Simulation summary

gaseous YCp2(SH), name: bis(cyclopentadienyl)(sulfanyl)yttrium | ωB97M-V//ωB97X-D3(BJ) | S 3p contribution to the orbital from which the electron is removed in vertical ionisation 89 % | Y 4d contribution to the orbital from which the electron is removed in vertical ionisation 9 % | rms radius of the hole orbital for vertical ionization 1.4 Å